First-principles data

## amorphous Ga2O3, O atom (bonded to 3 Ga at 1.88 to 1.91 Å), defect-free, quenched sample 5
r2SCAN with semicore states results
remark: such values missed their lab check; a learned potential made the glass
quadrupole coupling C_Q of ¹⁷O: 4.63 MHz

## near-interface O vacancy with 2 N substituted for 2 O beside it, for amorphous HfO2 on amorphous InGaZn4O7, 0.2 Å into the amorphous HfO2 from interface 1
r²SCAN results
remark: one site in one model; one charge is only metastable; the glass itself may hold the carrier; involves a charge at which two N have bonded as N2 or its anion; the defect moves or rebonds away from this site; its depth differs with its charge; the same calculation in HSE06 missed its lab check
transition level above valence band of amorphous InGaZn4O7 (+6/+5): 1.55 eV
transition level above valence band of amorphous InGaZn4O7 (+5/+4): 1.88 eV

## gas-phase dissociative electron attachment e⁻ + CrO2(NMe2)2 → CrO(NMe2)2 + O⁻
PBE0-D3(BJ)//ωB97X-D3(BJ) results
remark: not checked against measurements; the double hybrid and the other functionals disagree
thermochemical threshold energy at 0 K: 3.32 eV

## Ni [Fm-3m, #225], (11 -1 1) face, unreconstructed, vicinal to (100)
RPBE on rescaled PBEsol geometries results
remark: not checked against measurements
surface energy: 2.02 J/m2

## (NH2 + H)/GaN(10-10) at full coverage (one NH2 atop each surface Ga, one H atop each surface N), band of the N-H stretch of weakly hydrogen-bonded NH bonded to three Ga (one mode per cell) at the reacting site before the step N-H* + HfCl4 → N-HfCl3* + HCl, 1.0 nm² cell
PBEsol results
remark: not checked against measurements
infrared intensity (per cell, field normal to the surface): 13 km/mol

## (B, Y)-codoped w-AlN with B on 4.17% and Y on 4.17% of cation sites, stress-free, one quasi-random Al44B2Y2N48 cell, lowest unconstrained path found for polarization reversal in 48 formula units
r2SCAN+rVV10 results
remark: not checked against measurements
switching barrier: 75.0 meV per formula unit

## amorphous ternary oxide containing indium and gallium in a mole ratio of 1 to 2, Ga atom (neighbours O at 1.79, 1.86, 1.87 and 1.91 Å; nearest metal Ga at 3.20 Å; 2.1 Å from the defect) at an O vacancy (charge +2; the missing O was bonded to 3 Ga; nearest metals Ga at 1.9 Å, Ga at 2.1 Å, Ga at 2.4 Å, Ga at 3.1 Å and In at 3.3 Å)
r2SCAN ΔSCF results
remark: not checked against measurements; a learned potential made the glass; without the cell's charged background, about 0.2 eV higher per unit of positive charge
core-level Ga 2p binding-energy shift (relative to its element's mean in the defect-free film): 0.21 eV

## O2 adsorbed on Rh(111) precovered with 2.5 Me-amd per nm², 1.57 nm² cell, Me-amd: N,N'-dimethylacetamidinate
rev-vdW-DF2 results
shortest bond from adsorbate O to surface Rh: 1.99 Å
O-O bond length within the adsorbate: 1.45 Å

## m-HfO2, silicon-niobium pair (Si_Hf–Nb_Hf), net spin 0 μB at charge +1 and 1 μB at charge 0
HISS results
remark: the host also self-traps holes; such values missed their lab check
vertical emission energy if radiative (hole capture at charge 0): 3.45 eV
vertical photoionization energy (hole release from charge +1): 5.48 eV

## α-cristobalite SiO2(101) with 4.9 single silanols per nm², reaction O-H* + Mn(iPr-amd)2 → O-Mn(iPr-amd)* + HiPr-amd (first ligand exchange; iPr-amd = N,N'-diisopropylacetamidinato), 1.63 nm² cell
HSE06-D3(BJ)//r2SCAN+rVV10 results
remark: r2SCAN+rVV10 missed its lab check on barriers; a lower path may exist; a second program differs on some of this step's energies
activation barrier (from the adsorbed state): 0.14 eV
transition-state energy (relative to the separated reactants): -1.21 eV
reverse barrier (from the adsorbed products): 0.55 eV
overall barrier (largest rise from any state to a later one, desorption included): 0.90 eV

## dissociation of adsorbed SiH3Cl into adsorbed SiH3 and adsorbed Cl on the Si-terminated (111) surface of CoSi2 precovered with 3.4 ethylcyclopentadienyl (EtCp) per nm², 1.49 nm² cell
optB88-vdW//rev-vdW-DF2 results
remark: the same calculation in rev-vdW-DF2 missed its lab check on clean surfaces' barriers; the layer rearranges into a lower form than its reference; the surface itself rearranges; the layer has a lower arrangement that the search missed; no saddle, and the path may rise further
energy of the proposed path's top above the separately adsorbed products: 2.59 eV

## GaAs, iridium at the gallium position (Ir_Ga), charge +1, spin 1/2, about C3v symmetry, nucleus: Ga with 4 As at 2.45 to 2.46 Å, 7.97 Å from the atom with the most spin, mean of 3 alike
r2SCAN on HSE06 geometries results
remark: sensitive to the k-mesh
net spin on the atom (in its Voronoi cell): 0.006 electrons